DFT results

- La2MgZnTe5 (Cmc21, No. 36), v_Te, 4a position (0, 0.29, 0.02), optimal growth conditions for forming this defect: r2SCAN+rVV10 with HSE06 band edges (remark: further charges may be stable) formation energy with Fermi level at valence band top (charge +2) 0.13 eV, formation energy with Fermi level at valence band top (charge +1) 1.16 eV, formation energy with Fermi level at valence band top (charge 0) 2.48 eV
- orthorhombic yttrium cobaltite, v_Co, in equilibrium with the host's decomposition products: r2SCAN with HSE06 band edges (remark: further charges may be stable) formation energy with Fermi level at valence band top (charge -1) 6.67 eV, formation energy with Fermi level at valence band top (charge -2) 7.32 eV, formation energy with Fermi level at valence band top (charge -3) 8.18 eV
- PtTeSe4 (C2/m, No. 12), v_Te, under the most favorable growth conditions for the defect: r2SCAN+rVV10 with HSE06 band edges (remark: further charges may be stable) formation energy with Fermi level at valence band top (charge 0) 1.24 eV, formation energy with Fermi level at valence band top (charge -1) 1.29 eV, formation energy with Fermi level at valence band top (charge -2) 1.63 eV, formation energy with Fermi level at valence band top (charge -3) 2.47 eV, formation energy with Fermi level at valence band top (charge -4) 2.92 eV
- BaAu2P4 (Fddd, No. 70), C_P, under the most favorable growth conditions for the defect: r2SCAN with HSE06 band edges formation energy with Fermi level at valence band top (charge +1) 1.91 eV, formation energy with Fermi level at valence band top (charge 0) 2.08 eV, formation energy with Fermi level at valence band top (charge -1) 2.66 eV
- La4Si2O7Se3 (I41/amd, No. 141), H_i, under the most favorable growth conditions for the defect: r2SCAN with HSE06 band edges formation energy with Fermi level at valence band top (charge +1) -0.13 eV, formation energy with Fermi level at valence band top (charge -1) 3.79 eV
- BiInTe2 (R3m, No. 160), Te_In, under the most favorable growth conditions for the defect: r2SCAN+rVV10 with HSE06 band edges (remark: further charges may be stable; The perfect crystal gains by a distortion that a defect or a carrier set off in another calculation, so it is probably unstable at 0 K, and these numbers are for the undistorted form) formation energy with Fermi level at valence band top (charge +1) 0.80 eV, formation energy with Fermi level at valence band top (charge 0) 0.94 eV
- CdInSbTe (R3m, No. 160), v_Sb, under the most favorable growth conditions for the defect: r2SCAN+rVV10 with HSE06 band edges (remark: further charges may be stable) formation energy with Fermi level at valence band top (charge +3) 1.79 eV, formation energy with Fermi level at valence band top (charge +2) 2.03 eV, formation energy with Fermi level at valence band top (charge +1) 1.70 eV, formation energy with Fermi level at valence band top (charge 0) 2.29 eV, formation energy with Fermi level at valence band top (charge -1) 2.38 eV, formation energy with Fermi level at valence band top (charge -2) 3.64 eV
- copper vanadium selenide (P-43m, No. 215), Mg_Cu, under the most favorable growth conditions for the defect: r2SCAN with HSE06 band edges formation energy with Fermi level at valence band top (charge +1) 0.47 eV, formation energy with Fermi level at valence band top (charge 0) 1.25 eV
- Sr2ZnO3 (Pnma, No. 62), N_O, 4c position, (x, y, z) = (0.02, 0.25, 0.4), growth chemical potentials minimizing the defect's E_form: r2SCAN with HSE06 band edges formation energy with Fermi level at valence band top (charge 0) 2.24 eV, formation energy with Fermi level at valence band top (charge -1) 4.49 eV
- CuInGeSe4 (I-4), Mg on In's site, in the growth that favours it most: r2SCAN+rVV10 with HSE06 band edges formation energy with Fermi level at valence band top (charge 0) 1.15 eV, formation energy with Fermi level at valence band top (charge -1) 1.22 eV
- Al4TiO8 (C2/m), O vacancy, site 4i at 0.36 0 0.54, in the growth that favours it most: r2SCAN with HSE06 band edges (remark: further charges may be stable) formation energy with Fermi level at valence band top (charge +2) -5.41 eV, formation energy with Fermi level at valence band top (charge +1) -2.21 eV
- BaYCuTe2Se (Cmcm), Te vacancy, in the growth that favours it most: r2SCAN+rVV10 with HSE06 band edges (remark: further charges may be stable) formation energy with Fermi level at valence band top (charge +2) 1.58 eV, formation energy with Fermi level at valence band top (charge +1) 2.35 eV, formation energy with Fermi level at valence band top (charge 0) 3.17 eV
- LiVO2(TeO3) (P212121, No. 19), H_i, under the most favorable growth conditions for the defect: r2SCAN with HSE06 band edges formation energy with Fermi level at valence band top (charge +1) -1.69 eV, formation energy with Fermi level at valence band top (charge 0) 0.33 eV, formation energy with Fermi level at valence band top (charge -1) 5.17 eV
- Cs2Rb3Br5 (C2/m), Ba on Cs's site, in the growth that favours it most: r2SCAN+rVV10 with HSE06 band edges formation energy with Fermi level at valence band top (charge +1) -4.53 eV, formation energy with Fermi level at valence band top (charge 0) 0.45 eV
- CdZnTe2 (Cm), Al on Zn's site, site 2a at 0.75 0 0.25, in the growth that favours it most: r2SCAN+rVV10 with HSE06 band edges formation energy with Fermi level at valence band top (charge +1) -0.89 eV, formation energy with Fermi level at valence band top (charge 0) 0.93 eV, formation energy with Fermi level at valence band top (charge -1) 3.22 eV
- SrSnTeO6 (P312), Sb on Te's site, in the growth that favours it most: r2SCAN with HSE06 band edges (remark: further charges may be stable) formation energy with Fermi level at valence band top (charge 0) 1.77 eV, formation energy with Fermi level at valence band top (charge -1) 3.53 eV